r2SCAN+rVV10 run on Sc3Mg2S5 [I4/mmm, tetragonal], face: (0 0 1) finished: {001} Wulff area fraction = 35 %
r2SCAN run on Pt2Ag2B [P4/mbm], face: (0 0 1) finished: {001} Wulff area fraction = 20 %
r2SCAN run on Sc4Te5 [I4/m, tetragonal], face: (0 0 1) finished: {001} Wulff area fraction = 39 %
r2SCAN run on anti-Ruddlesden–Popper Ca4As2O [I4/mmm, tetragonal], face: (0 0 1) finished: {001} Wulff area fraction = 33 %
r2SCAN run on Ru2FrP2 [Amm2, orthorhombic] finished: {001} Wulff area fraction = 72 %